{"compound": "silicon", "system": "substitutional In, charge 0, spin 1/2, about Cs symmetry, nucleus: Si with 4 Si at 2.35 to 2.36 Å, 6.14 Å from the atom with the most spin, mean of 2 alike", "method": "HSE06", "remark": "the cell is far too small for this state; the isotropic part lacks core polarization", "²⁹Si isotropic hyperfine coupling constant [MHz]": -2.12, "axial spin-dipolar term b of the ²⁹Si A-tensor (A∥ = a_iso + 2b) [MHz]": -3.46}
{"compound": "beta-silicon nitride", "system": "As-for-N substitution, charge -1, spin 1/2, on the N site with 3 Si at a mean 1.74 Å, about C1 symmetry, nucleus: Si with 4 N at 1.72 to 1.80 Å and 1 Si at 2.44 Å, 2.44 Å from the atom with the most spin", "method": "HSE06", "remark": "this charge is never the stable one; the isotropic part lacks core polarization", "²⁹Si isotropic hyperfine coupling constant [MHz]": -33.7, "axial spin-dipolar term b of the ²⁹Si A-tensor (A∥ = a_iso + 2b) [MHz]": -16.9}
{"compound": "4H-silicon carbide", "space_group": "P63mc", "system": "Fe-for-Si substitution, 4H polytype, charge -1, spin 5/2, on the hexagonal site of Si, about C3v symmetry, nucleus: Si with 4 C at 1.85 to 1.89 Å, 3.09 Å from the atom with the most spin, mean of 3 alike", "method": "DD-PBE0 on HSE06 geometries", "remark": "the isotropic part lacks core polarization", "²⁹Si isotropic hyperfine coupling constant [MHz]": -4.67, "axial spin-dipolar term b of the ²⁹Si A-tensor (A∥ = a_iso + 2b) [MHz]": -0.61}
{"compound": "quartz (silica)", "space_group": "P3221", "system": "Mg–C defect pair (Mg_Si–C_Si), charge -1, spin 1/2, about C1 symmetry, nucleus: Si with 4 O at 1.60 to 1.66 Å, 1.66 Å from the atom with the most spin", "method": "PBEsol on HSE06 geometries", "remark": "the isotropic part lacks core polarization", "²⁹Si isotropic hyperfine coupling constant [MHz]": 35.2, "axial spin-dipolar term b of the ²⁹Si A-tensor (A∥ = a_iso + 2b) [MHz]": -0.68}